DFT results

r²SCAN+rVV10 run on BaCa2PbCl8 [P2/m] finished: quadrupole coupling size (Ca) = 1.63 MHz, highest NQR line (Ca) = 0.350 MHz, field gradient Vzz (Pb) = 7.07 ×10²¹ V/m², field gradient's asymmetry (Pb) = 0.12